r²SCAN predicts that V_O containing one H in a-SnO₂ (Fermi energy set to the CBM, with respect to ½O₂ and ½H₂) (remark: a learned potential made the glass; not checked against measurements) has a standard deviation of the site-dependent formation energy for the charge state q = +1 of 0.48 eV.
r2SCAN molecular dynamics gives a recoiling Si atom in Si3N4 (β-Si3N4 structure, bonded to 4 N, 182-atom cell at 0 K, kicked about 3° off [0001], 31° from pointing at a bonded neighbour, on a line that passes 0.1 Å from the Si atom 2.9 Å ahead, one trajectory after a recoil of 106 eV) a primary knock-on atom (PKA) kinetic energy E_k at a simulation time of 3.35 fs of 84.12 eV, a primary knock-on atom (PKA) kinetic energy E_k at a simulation time of 5.15 fs of 67.65 eV, a primary knock-on atom (PKA) kinetic energy E_k at a simulation time of 7.16 fs of 47.82 eV, a primary knock-on atom (PKA) kinetic energy E_k at a simulation time of 10.86 fs of 18.74 eV, a primary knock-on atom (PKA) kinetic energy E_k at a simulation time of 16.69 fs of 15.01 eV and a primary knock-on atom (PKA) kinetic energy E_k at a simulation time of 24.59 fs of 7.60 eV.
r2SCAN molecular dynamics gives the recoil ejection of Hf(OH) from the surface of OH-bearing amorphous HfO₂ with 6.7 OH per nm² (21.96 eV of recoil energy imparted along the outward normal to the entire Hf(OH) moiety, attached via 5 Hf–O bonds with its Hf lying 3.64 Å beneath the topmost atom, 1.19 nm² simulation cell, 0 K, single run) (remark: may be off, as the trajectory didn't conserve energy well; a learned potential made the glass) a change in potential energy ΔU at t = 259.5 fs of 14.18 eV.
a mean-field microkinetic model on rev-vdW-DF2 (worse than guessing on published processes) predicts that nickel thermal ALD on the Ni(111) surface by alternating NiCl₂ and CH₃CH₂OH pulses (doses: 10 Pa for 2 s then 100 Pa for 10 s, with 5 s purges) (remark: this model missed its lab check; growth may be false or begin too cold, as the functionals may put it too far downhill; may miss an oxide, with no Hubbard U; no growth of Ni) has a net Ni growth per cycle at 300 °C of 0.053 atoms/nm².
transition-state theory with Eckart tunneling on CCSD(T)//ωB97X-D3(BJ) gives the formation of MoCl₆ from MoCl₄ and Cl₂ by gas-phase oxidative addition (remark: the same calculation in ωB97M-V missed its lab check on rates; needs a change of spin, so may be far slower; may be far slower at low pressure; a path in another spin may be far faster; its basis overbinds saddles with such heavy atoms, so the barrier is probably too low) a log10(k_∞/cm³ molecule⁻¹ s⁻¹) at 100 °C on the triplet surface of -26.3, a log10(k_∞/cm³ molecule⁻¹ s⁻¹) at 200 °C on the triplet surface of -23.6, a log10(k_∞/cm³ molecule⁻¹ s⁻¹) at 300 °C on the triplet surface of -21.7 and a log10(k_∞/cm³ molecule⁻¹ s⁻¹) at 400 °C on the triplet surface of -20.4.
ωB97M-V//ωB97X-D3(BJ) predicts that the gas-phase ligand-exchange reaction Si(CH₂CH₃)₃(CH₃) + Zn(C₂H₅)₂ → Si(CH₂CH₃)₄ + Zn(C₂H₅)(CH₃) has an Eckart tunnelling factor κ at 100 °C for the highest TS of 1, an Eckart tunnelling factor κ at 200 °C for the highest TS of 1, an Eckart tunnelling factor κ at 300 °C for the highest TS of 1 and an Eckart tunnelling factor κ at 400 °C for the highest TS of 1.
r²SCAN gives hafnium interstitial in amorphous InGaZnO₄ (E_F = E_CBM − E_g/2) (remark: not checked against measurements; a learned potential made the glass; the cell was lower at charge +3, which isn't counted) a most stable charge state of 4 e.
PBEsol (partly with r2SCAN force constants) + T-matrix and Boltzmann transport predicts that hydrogen at an interstitial site in zinc-blende ZnTe (1E20 defects/cc, defect charge -1, free-carrier scattering off) (remark: the same calculation in r2SCAN missed its lab check on dopants that give free carriers; the defect's scattering is probably a little low; rough, as an atom is too loosely held to be harmonic) has a κ_ph at T = 200 K of 9.76 W m-1 K-1, a κ_ph at T = 400 K of 6.16 W m-1 K-1 and a κ_ph at T = 600 K of 4.44 W m-1 K-1.
RPBE gives a single Fe atom adsorbed at a close-packed step of W(110) (remark: the same calculation in r2SCAN+rVV10 missed its lab check on metal adatoms) an adatom binding energy at the foot of the step, relative to the free atom (negative if bound) of -4.415 eV.
HSE06 on r2SCAN geometries gives an O atom (bonded to 2 Ga and 1 Zn at 1.83 to 2.11 Å) in Ga-Zn-O in the amorphous phase (Ga:Zn at. ratio 2:1) (defect-free, melt-quenched sample 7) (remark: such values missed their lab check; a learned potential made the glass) a ¹⁷O NMR quadrupolar coupling parameter C_Q of -5.77 MHz.
optB88-vdW//rev-vdW-DF2 gives the reaction chd* → cyclo[CH2CHCHCHCHCH]* + H* on Mo(110) precovered with 2.3 (Cp) per nm² (1.75 nm² cell, chd: 1,3-cyclohexadiene) (remark: the same calculation in rev-vdW-DF2 missed its lab check on clean surfaces' barriers) an E_TS − E_IS, with the adsorbed reactant as initial state of 0.19 eV.
HISS predicts that N_O-H complex near the a-Al₂O₃/a-InGaZnO₄ interface (z = 2.7 Å into amorphous Al₂O₃, with z = 0 at interface 1) (remark: one site in one model; includes a wider rearrangement of the stack; not checked against measurements) has a H binding energy at fixed charge state q = +1 (free-atom reference, positive = bound) of 3.56 eV, a H binding energy at fixed charge state q = 0 (free-atom reference, positive = bound) of 4.45 eV and an E_b(H) at E_F = E_C of a-InGaZnO₄ (vs. free H atom, E_b > 0 means bound) of 2.78 eV.
r²SCAN predicts that an extra Li atom in amorphous Ni50Zr50 (relaxed from the largest voids, mean over sites) (remark: not checked against measurements; a learned potential made the glass; some hops end in hardly any well) has a solution energy at the saddle point of the lowest-barrier hop, relative to bulk Li of 1.50 eV.
binary-encounter-Bethe (BEB) theory on G0W0 levels//ωB97X-D3(BJ) gives gaseous AuMe(PMe3) (name: methyl(trimethylphosphine)gold) (remark: not checked against measurements) a σ_ion (total, electron impact, 70 eV) of 24.6 Å², a σ_ion (total, electron impact, 100 eV) of 23.6 Å², a σ_ion (total, electron impact, 200 eV) of 18.5 Å², a σ_ion (total, electron impact, 500 eV) of 10.8 Å² and a σ_ion (total, electron impact, 1000 eV) of 6.52 Å².
r2SCAN+rVV10 gives polar o-HfO₂ co-doped on the cation sublattice with Y (6.25%) and Mo (3.12%) (zero pressure, one Hf₂₉Y₂MoO₆₄ SQS) (remark: not checked against measurements) an average high-frequency dielectric constant ε_∞ of 4.83.
rev-vdW-DF2 gives the reaction CHCF2* → CCF2* + H* on Ir(100) (remark: this method missed its lab check; the saddle has no imaginary mode on a rigid slab) an E_TS − E_IS, with the adsorbed reactant as initial state of 0.69 eV.
ωB97M-V/SMD//B3LYP-D4 predicts that the aqueous cleavage of the Ge-Ge bond of Ge(OGeH3)(GeH3)2-GeH3 (a cluster model of germanium under its native oxide) by HF (3 extra explicit H2O, [etchant] = 1 M, direct route, no adduct) (remark: this method missed its lab check; ωB97M-V's barriers for Ge and SiGe are far above those from measured etch rates) has a maximum Gibbs energy rise from the reactants or any minimum to a later transition state at 25 °C of 139.9 kJ/mol, a log10(k_Eyring/s⁻¹) per bond at 25 °C with 1 mol/L etchant of -11.7 and a dilute-limit log k at 25 °C (k = second-order Eyring rate constant per bond in M⁻¹ s⁻¹) of -11.7.
ωB97M-V//ωB97X-D3(BJ) gives the gas-phase protolysis Ru(Me-amd)2(CO)2 + N2H4 → Ru(Me-amd)(NH2NH)(CO)2 + HMe-amd (HMe-amd: N,N'-dimethylacetamidine, Me-amd: N,N'-dimethylacetamidinate) (remark: this method missed its lab check on transition metals' reaction enthalpies) a ΔH of reaction at 298 K of 57.3 kJ/mol, a reaction free energy ΔG at 100 °C and 1 bar of 49.6 kJ/mol, a reaction free energy ΔG at 200 °C and 1 bar of 45.9 kJ/mol, a reaction free energy ΔG at 300 °C and 1 bar of 41.9 kJ/mol and a reaction free energy ΔG at 400 °C and 1 bar of 37.6 kJ/mol.
HSE gives C on O's site with added F near the interface of amorphous SiO2 on amorphous InGaZnO4 (5.4 Å into the amorphous InGaZnO4 from interface 1) (remark: one site in one model) a total spin magnetization in charge state +3 of 0.00 μ_B.
BEEF-vdW on rev-vdW-DF2 geometries predicts that an ordered monolayer of the carboxylic acid C5H10O2 (R-COOH → RCOO* + ½ H2, R = butyl) on adsorbate-free Cu(110) surface (remark: not checked against measurements; a thicker slab binds a little more weakly; a small difference, which magnifies errors) has a grafting energy per additional molecule between grafting densities of 3.72 and 4.46 nm⁻² (negative = favourable) of -1.3 eV and a grafting energy per additional molecule between grafting densities of 4.46 and 5.58 nm⁻² (negative = favourable) of 0.0 eV.
r²SCAN predicts that interstitial H near the interface of SiO2 on Si(001) (model 2) (1.2 Å into the Si from interface 1, bonded to 2 Si at charge +1, bonded to 1 O at charge -1) (remark: one site in one model; shallow levels aren't counted; the H stays a proton, with its electrons on the stack's own atoms) has a thermodynamically stable charge state with the Fermi level at the Si valence band maximum of 1 e and a most stable charge state for a Fermi level at the Si conduction-band edge of -1 e.
r2SCAN ΔSCF on r2SCAN+rVV10 geometries predicts that a Cl atom (bonded to Cl) of intact adsorbed Cl2 on bare anatase TiO2(101) (coverage 0.86 per nm²) (remark: not checked against measurements; less sure, as electrons probably drifted into a level that the hole pulls down) has a Cl 2p3/2 BE shift (reference: Cl attached to Cl in Cl₂ vapor) of -1.38 eV and a final-state term of the Cl 2p3/2 CLS (ref. Cl bound to Cl in gas-phase Cl₂) of -1.97 eV.
B2GP-PLYP-D3(BJ)//ωB97X-D3(BJ) predicts that the gas-phase dissociation NbCl4(OtBu) → NbCl4 + OtBu (remark: not checked against measurements) has a bond dissociation energy D_0 of 3.73 eV.
transition-state theory on PBEsol with r2SCAN+rVV10's prefactor predicts that an individual gold atom adsorbed on the (111) surface of aluminum under an equibiaxial compressive strain of 3% (remark: not checked against measurements; the prefactor is assumed, and may be tenfold off) has a per-path rate constant for adatom exchange with a surface atom at 25 °C of 1500 s⁻¹, a per-path rate constant for adatom exchange with a surface atom at 100 °C of 92000 s⁻¹, a per-path rate constant for adatom exchange with a surface atom at 250 °C of 1e+07 s⁻¹ and a per-path rate constant for adatom exchange with a surface atom at 400 °C of 1.4e+08 s⁻¹.
rev-vdW-DF2 predicts that subsurface interstitial S under the Si-terminated PtSi(011) surface (axes b < a < c, 1.3 S atoms/nm², most stable site up to 2.37 Å deep) (remark: a host atom moved far off its site; metastable, as a structure with a displaced host atom lies lower) has a largest atomic displacement in the host lattice of 1.23 Å and an energy cost of distorting the host lattice of 3.39 eV.
PBEsol on HSE06 geometries gives B on Al's site next to Y on Al's site in wurtzite AlN [P63mc] (charge -1, spin 1/2, about Cs symmetry, nucleus: Al with 4 N at 1.88 to 1.92 Å and 1 B at 2.39 Å, 2.39 Å from the atom with the most spin, mean of 2 alike) (remark: the sign means little, as η is near 1) a ²⁷Al nuclear quadrupole coupling constant (NQCC) of 1.94 MHz.
r²SCAN gives indium substituting for carbon in 3C-SiC [F4̄3m, #216] (net charge: +1, number of unpaired electrons: 2) (remark: rough, as its electronic state depends on the k-points) an on-site spring constant k_min of indium in the most compliant direction of 15.7 eV/Å², an In self-force constant in the principal direction of intermediate stiffness of 15.7 eV/Å² and an In self-force constant along the stiffest principal axis of 24.4 eV/Å².
LAK on r2SCAN geometries gives a Ga atom (bonded to 4 O; 2.63 Å from the defect) at interstitial H (charge +1; as a hydroxyl; nearest metals Ga at 2.4 Å, Ga at 2.6 Å, Ga at 2.7 Å, In at 2.8 Å and In at 2.9 Å) in amorphous In-Ga oxide (In:Ga = 1:5) (remark: such values missed their lab check; a learned potential made the glass) a ⁷¹Ga C_Q of 12.3 MHz.
ωB97M-V//ωB97X-D3(BJ) predicts that the gas-phase abstraction Ir(Me-amd)(CO)2 + CH3 → Ir(CH3NC(CH3)NCH2)(CO)2 + CH4 (Me-amd: N,N'-dimethylacetamidinate) (remark: this method missed its lab check on activation energies) has a 298 K activation enthalpy for the doublet channel measured from the separated-reactant asymptote of 32.6 kJ/mol.
BEEF-vdW on rev-vdW-DF2 geometries predicts that an ordered monolayer of the carboxylic acid C13H23F3O2 (R-COOH → RCOO* + H*, R = 12,12,12-trifluorododecyl, H* on a surface anion) on bare GaN(10-10) (2.43 molecules per nm², 2 per cell) (remark: not checked against measurements) has a ΔE_rxn per molecule (vs uncoated surface + gas, negative if favourable) of -3.94 eV.
RPBE//r2SCAN+rVV10 predicts that the reaction Cu(PEt3)* + PEt3(g) → Cu(PEt3)2* at a top Cu atom (originally bonded to 4 Cl) on (001) facet of CuCl₂ (lateral cell area of 1.67 nm²) (remark: not checked against measurements; a lower magnetic state may exist; a state may be metastable; a structure isn't fully relaxed; another spin state is close in energy; includes a change of distant moments; its electronic state is in doubt) has a ΔE of ligand uptake of -0.36 eV.
RPBE ΔSCF on r2SCAN+rVV10 geometries predicts that a Cl atom (in Cl4W; bonded to W, and to 2 Co of the surface; Cl-W 2.43 Å, Cl-surface Co 2.49 to 2.55 Å) of reacted WCl6 (split into Cl4W (on Co) and 2 × Cl (on Co)) on bare Co(0001) slab (surface concentration Γ = 1.19 nm⁻²) (remark: not checked against measurements; other products may be lower) has a BE(Cl 2p3/2) + Φ(adsorbate-free surface) − BE(Cl 2p3/2, Cl bonded to W in WCl₆ gas) of -1.71 eV.